At the r2SCAN+rVV10 level, the reaction O-H* + HfCp(NMe2)3 → O-Hf(C5H5)(NMe2)2* + HNMe2 (HfCp(NMe2)3 = (cyclopentadienyl)tris(dimethylamido)hafnium) at a full inhibitor layer of benzenethiol (bound by PhSH + OH* → C6H5S* + H2O; 4.2 per nm²) on amorphous HfO₂ surface with an OH density of 6.7 nm⁻² (lateral cell area: 1.19 nm²) (remark: a surface atom is drawn up, over an unknown barrier; an unconfirmed saddle; one patch of a glass that a learned potential made) shows a reacting H-N distance at the transition state of 1.72 Å, a reacting Hf-O distance at the transition state of 2.55 Å, a reacting O-H distance at the transition state of 1.05 Å and a reacting Hf-N distance at the transition state of 2.22 Å.
According to r2SCAN+rVV10, the reaction O-H* + HfCp(NMe2)3 → O-Hf(C5H5)(NMe2)2* + HNMe2 (HfCp(NMe2)3 = (cyclopentadienyl)tris(dimethylamido)hafnium) at a full inhibitor layer of pivalic acid (bound by tBuCOOH + OH* → C5H9O2* + H2O; 2.8 per nm²) on amorphous SiO₂ surface with an OH density of 4.1 nm⁻² (lateral cell area: 1.45 nm²) (remark: a spectator ligand has slipped on or left its metal; one patch of a glass that a learned potential made; the slab has a lower form) has a reacting H-N distance at the transition state of 1.03 Å, a reacting Hf-O distance at the transition state of 3.08 Å, a reacting O-H distance at the transition state of 1.95 Å and a reacting Hf-N distance at the transition state of 2.31 Å.
According to r2SCAN+rVV10, the reaction O-H* + Hf(NMe2)4 → O-Hf(NMe2)3* + HNMe2 (Hf(NMe2)4 = tetrakis(dimethylamido)hafnium) at a full inhibitor layer of butanethiol (bound by BuSH + OH* → C4H9S* + H2O; 3.0 per nm²), less one molecule per cell, on hydroxylated m-ZrO₂(-111) with 4.5 bridging OH/nm² (lateral cell area: 1.33 nm²) (remark: an unconfirmed saddle) has a reacting H-N distance at the transition state of 1.56 Å, a reacting Hf-O distance at the transition state of 2.40 Å, a reacting O-H distance at the transition state of 1.07 Å and a reacting Hf-N distance at the transition state of 2.21 Å.
According to r2SCAN+rVV10, the reaction N-H* + Hf(NEtMe)4 → N-Hf(NEtMe)3* + HNEtMe (Hf(NEtMe)4 = tetrakis(ethylmethylamido)hafnium) at a full inhibitor layer of acetic acid (bound by AcOH + NH2* → C2H3O2* + NH3; 4.3 per nm²), less one molecule per cell, on amorphous Si3N4 with 4.3 NH2 and 4.3 NH per nm² (1.16 nm² cell) (remark: one patch of a glass that a learned potential made; the slab has a lower form) has a reacting H-N distance at the transition state (shorter of two) of 1.23 Å, a reacting H-N distance at the transition state (longer of two) of 1.43 Å, a reacting Hf-N distance at the transition state (shorter of two) of 2.23 Å and a reacting Hf-N distance at the transition state (longer of two) of 3.86 Å.